Computed values

When monoclinic Mn$_2$Ce$_2$C$_3$ in C2/m, #12 is calculated with DFT (r2SCAN), the ρ × λ (worst axis) is 80.9 ×10⁻¹⁶ Ω m².

When orthorhombic Bi$_5$Pd$_3$Sr$_2$ in Cmc2$_1$, #36 is calculated with r²SCAN+rVV10, the ρ × λ (worst axis) is 68.7 ×10⁻¹⁶ Ω m².